DFT results

- VPd3 (Pm-3m), +2.25% uniaxial strain along [111], other dimensions held: PBEsol (remark: not the ground state) computed E_g 0.00 eV
- NaCl-type magnesium selenide, uniaxially strained by -4.5% along [111]: PBEsol cell volume per atom 19.7 Å³/atom